Computed values

SnZnSe2 (space group I-42d)
functional: DFT-HSE06
calculated electronic band gap: 1.10 eV

PbHgSSe (space group P3m1)
functional: GW (G0W0 from HSE06)
calculated electronic band gap: 1.18 eV